Computed values

gallium antimonide (GaSb), Ge_Sb, [defect] = 1×10²⁰ cm⁻³, q = -1, ignoring scattering from mobile carriers
functional: HSE06 (partly with r2SCAN force constants) + T-matrix and Boltzmann transport
remark: the same calculation in r2SCAN missed its lab check on dopants that give free carriers
lattice thermal conductivity at 300 K (with only the defect's mass change): 36.6 W/(m K)

the gas-phase dissociation SiH3(nPr) → SiH2(nPr) + H
functional: r2SCAN-D4//ωB97X-D3(BJ)
remark: not checked against measurements
bond dissociation energy at 0 K: 3.73 eV

Ti-alloyed polar Pca2₁ Hf0.5Zr0.5O2 with Ti on 6.25% of cation sites, Hf15Zr15Ti2O64 SQS (one configuration), (111) film strained biaxially by +1%, collective polarization reversal, o-t-o path
functional: HSE06 on r2SCAN+rVV10 geometries
remark: not checked against measurements
switching barrier: 53.4 meV per formula unit

bare rutile SnO2(110), reaction HfCl4 → HfCl3* + Cl* (dissociative adsorption), 1.29 nm² cell
functional: RPBE//r2SCAN+rVV10
remark: not checked against measurements; sensitive to the slab's thickness
adsorption energy before reaction (negative if bound): -0.97 eV
reaction energy (from the separated reactants to the product): -1.63 eV

layered Ruddlesden-Popper perovskite Sr3Ti2O7, (001) film clamped to the lattice of SrMoO3, space group Fmm2, the ideal Ruddlesden-Popper cell's axes a ≤ b, single domain at 0 K and fixed strain
functional: r2SCAN+rVV10 with PBEsol's Born charges and ε∞
remark: this method missed its lab check; functionals give different space groups; the cell is polar, so this may be a frozen ferroelectric's response
lowest principal static permittivity: 24.0
middle principal static permittivity: 114
highest principal static permittivity: 220

a-SiO2 with a surface OH coverage of 4.1 per nm², full inhibitor layer of butylphosphonic acid (bound by BuPO3H2 + OH* → PC4H10O3* + H2O), 1.45 nm² supercell, coverage of 3.4 molecules/nm²
functional: r2SCAN+rVV10
remark: one patch of a glass that a learned potential made; the reference surface relaxed to a lower form; the slab has a lower form
highest occupied level of the slab (relative to vacuum): -7.11 eV
lowest unoccupied level of the slab (relative to vacuum): -1.60 eV

splitting of NI(g) into atomic nitrogen and atomic iodine
functional: B2GP-PLYP-D3(BJ)//ωB97X-D3(BJ)
remark: not checked against measurements
bond dissociation energy at 0 K: 1.52 eV

NH adlayer on the Si-terminated TiSi(210) surface (b < c < a), surface cell area 0.97 nm²
functional: optB88-vdW//rev-vdW-DF2
remark: not checked against measurements; the surface itself rearranges
mean formation energy per adsorbate (14.4 per nm², against NH3(g) and H2(g)): -0.44 eV
mean formation energy per adsorbate (16.4 per nm², against NH3(g) and H2(g)): -0.35 eV
mean formation energy per adsorbate (18.5 per nm², against NH3(g) and H2(g)): -0.14 eV

clean TiN (100) facet, MoCl5 adsorbed on a full inhibitor layer of 3-hexyne (bound by hexyne → C6H9* + ½ H2; 2.8 per nm²), less one molecule per cell,, 1.78 nm² supercell
functional: transition-state theory on r2SCAN+rVV10
remark: not checked against measurements; its electronic state is in doubt; with estimated vibrations
Arrhenius activation energy of molecular desorption (400 °C): 5.27 eV
log10 of the prefactor of molecular desorption in s⁻¹ (400 °C): 19.3
log10 of the rate constant of molecular desorption in s⁻¹ (250 °C): -31.6
log10 of the rate constant of molecular desorption in s⁻¹ (400 °C): -20.2
log10 of the rate constant of molecular desorption in s⁻¹ (550 °C): -13.0

free-standing (111) slab of polar orthorhombic (Pca21) HfO2 with 4 cation layers, polar axis [001], coverage of 4 H2O per 45 Å² on each face, with 1 H⁺ per 45 Å² shifted from the positive face to the negative face
functional: one-shot HSE06 on r2SCAN+rVV10 orbitals and geometries
remark: not checked against measurements; the lowest empty level may be a vacuum state; some molecules are loosely bound and turn easily; sensitive to the arrangement of H; the k-mesh can miss a band edge
electron affinity (polarization's positive face): 1.49 eV
electron affinity (polarization's negative face): 0.55 eV
computed band gap (counting any surface states): 5.5 eV

Cu-Al compound CuAl2 (I4/mcm, No. 140), V_Cu–F complex, F coordination: 2 Al, incl. E_f(V_Cu) vs. elemental Cu, F source: HF, H2 released
functional: PBEsol on rescaled r2SCAN geometries
remark: not checked against measurements; a site further from the vacancy may bind it more
solution energy (without zero-point energy): 1.14 eV
solution energy (with zero-point energy from r2SCAN): 1.08 eV

the reaction Ru(CH2CHCHCH2)(PhEt)* + O* → Ru(cyclo[C(CHCH3)CHCHCHCHCH])(CH2CHCHCH2)* + OH* on Ru(0001), PhEt: ethylbenzene
functional: harmonic transition-state theory on optB88-vdW//rev-vdW-DF2
remark: the same calculation in rev-vdW-DF2 missed its lab check on barriers; the barrier may be too low, as DFT didn't follow the whole path
log10 of the forward rate constant in s⁻¹ (200 °C, per site at unit coverages): -2.5
log10 of the forward rate constant in s⁻¹ (300 °C, per site at unit coverages): 0.3
log10 of the forward rate constant in s⁻¹ (400 °C, per site at unit coverages): 2.2
log10 of the backward rate constant in s⁻¹ (300 °C, per site at unit coverages): -3.7

CoSi2/F/CoSi2 stack (fluorite (111) leads, both Si-terminated, 11.4 F atoms/nm²), bottom-to-top order, close-packed directions parallel, both leads aligned
functional: RPBE
remark: the same calculation in r2SCAN missed its lab check; an idealized interface; a small or negative work is unsure; a lower structure may exist
work of separation (at the weakest cut): 0.02 J/m²

otherwise H-covered Si(001) with a (2×1) reconstruction, reaction Si2H6(g) → Si2H5* + H* (dissociative adsorption) at neighbouring atoms of two dimers in one row (bare Si and bare Si), 2.36 nm² surface cell
functional: rev-vdW-DF2//r2SCAN+rVV10
remark: not checked against measurements
adsorption energy before reaction (negative if bound): -0.51 eV
reaction energy (from the separated reactants to the product): -2.60 eV

FCC Cu symmetric tilt grain boundary (Σ33, rotation axis [1-10], GB plane (225))
functional: r²SCAN
remark: may depend on the cell's size
shortest Cu-Cu distance: 2.36 Å

Si-terminated C49-TiSi2(021) slab (cell edges a < c < b) with adsorbed CH3CH2CHC
functional: r2SCAN+rVV10//rev-vdW-DF2
remark: the same calculation in rev-vdW-DF2 missed its lab check
formation energy (against CH4(g) and H2(g)): 3.57 eV

clean Mo(110), reaction F* + BF2* → BF3 (ligand's removal by a reducing agent's fragment; following BF3 → BF2* + F*; the grafted B is bonded to two Mo of the surface), 1.12 nm² surface cell
functional: r2SCAN+rVV10
remark: not checked against measurements
activation barrier: 0.35 eV
reverse barrier (from the adsorbed products): 0.39 eV

clean (110)-oriented NiAl surface, N atom (bonded to 2 C and Hf; one of 2 alike) of intact adsorbed HfCp(NMe2)3, θ = 1.08 nm⁻²
functional: r2SCAN on r2SCAN+rVV10 geometries
remark: the hole is probably overscreened in this small cell; a charge-transfer final state, so the main line may lie higher
Bader charge of N (with the core hole, counting its charge): -1.20 e
adsorbate's gain of Bader electrons with the core hole (which overstates the charge transfer): 0.61

single Si-for-N substitution at an inner site of unsupported monolayer MoSi2N4
functional: HSE06
remark: the same atoms are lower as another defect; not checked against measurements
formation energy when neutral (from diamond-structure Si and N2 gas): 6.67 eV

bare anatase TiO2(101), ordered monolayer of the carboxylic acid C7H6O2 (R-COOH → RCOO* + H*, R = phenyl, H* on a surface anion)
functional: r2SCAN+rVV10 on rev-vdW-DF2 geometries
remark: not checked against measurements; a small difference, which magnifies errors
reaction energy per added molecule (on going from 2.58 to 3.45 per nm², negative if favourable): -1.8 eV

the second transition state in the aqueous cleavage of the Si-Ge bond of SiH(GeH3)(SiH3)-GeH3 (a cluster model of SiGe) by OH⁻, 3 further explicit waters, etchant at 1 mol/L, direct path with no adduct; at this point: H transfer
functional: ωB97M-V/SMD//B3LYP-D4
intrinsic atomic orbital charge on the central Si: 0.72 e
intrinsic atomic orbital charge on the leaving Ge: -0.10 e

interstitial oxygen in amorphous indium gallium zinc oxide (In:Ga:Zn = 1:4:1), site where the 0 charge state forms a peroxide anion, each O coordinated to two Ga, at 1.95 and 2.09 Å for one O and 1.92 and 1.96 Å for the other
functional: HSE06 (relaxed in HSE06)
remark: a learned potential made the glass; not checked against measurements, and a related check on crystals missed; one site in one model
effective correlation energy U: -0.34 eV

wurtzite Ga0.67Sc0.33N(0001) sandwiched between short-circuited N-terminated MoN(0001) electrodes, 8 cation planes thick, ordered alloy with zigzag chains of the rarer cation, NiAs-type MoN strained to fit the film, abrupt single-domain model, planes counted from the interface that the polarization points away from
functional: r2SCAN+rVV10
remark: not checked against measurements; an electrode reconstructed
density of states at the Fermi level in cation plane 1: 0.020 per eV per cation
density of states at the Fermi level in cation plane 2: 0.0097 per eV per cation
density of states at the Fermi level in cation plane 3: 0.0026 per eV per cation
density of states at the Fermi level in cation plane 4: 0.0010 per eV per cation
density of states at the Fermi level in cation plane 5: 0.00086 per eV per cation
density of states at the Fermi level in cation plane 6: 0.0015 per eV per cation

the gas-phase dissociation CuCp(NMe3) → Cu(NMe3) + Cp
functional: r2SCAN-D4//ωB97X-D3(BJ)
remark: not checked against measurements
bond dissociation energy at 0 K: 3.18 eV